rVV10 gives MnCo2Tl3 in P4/mmm a magnetization M of 0.9 μB per atom.
optB86b-vdW predicts that Mn3Se4 in Fd-3m (with the lattice vectors of Ni3Se4) has a magnetization M of 1.2 μB per atom.